Crystal	Space group	System	Method	Remark	Cleavage energy Ecl [J m⁻²]
TeSe2	R-3m	2D form, 1-layer	LDA	-	0.25
SbSeCl	R-3m	2D form, number of layers: 2	r2SCAN+D3(BJ)	-	0.29
CrSeI	Pmmn	2D form, number of layers: 2	rVV10	-	0.34
CaThI6	C2/m	sheet, 3 layers	MACE-MPA-0+D3(BJ) (machine-learned potential)	-	0.21
In2SSe2	C2/m	sheet, 2 layers	r2SCAN+D3(BJ)	-	0.28
Zr3HfS8	R-3m	2D form, 1-layer	HSE06+D3	-	0.22
NbZrHfS6	P312	2D form, number of layers: 2	r2SCAN+D3(BJ)	-	0.41
SnV2HfS8	Pm	2D form, 1-layer	BEEF-vdW	-	0.23
InSb3STe5	Cm	2D form, number of layers: 2	PET-OMAD-S+D3(BJ) (machine-learned potential)	-	0.75
GeO	Imm2	sheet, 2 layers	r2SCAN+rVV10	-	0.12
CuGeO3	C2/m	2D form, 1-layer	HSE06+D3	not the ground state	0.30
HBiSe2O6	Cc	2D form, 1-layer	HSE06+D3	-	0.21
CdAg2P2S6	C2/c	2D form, 1-layer	MACE-MPA-0+D3(BJ) (machine-learned potential)	-	0.44
InSbO3	R-3	2D form, number of layers: 2	rev-vdW-DF2	-	0.21
As2O3	P21	2D form, number of layers: 2	r2SCAN+D3(BJ)-ATM	-	0.25
MgCdI4	P2/m	sheet, 1 layer	SevenNet-0+D3(BJ) (machine-learned potential)	-	0.20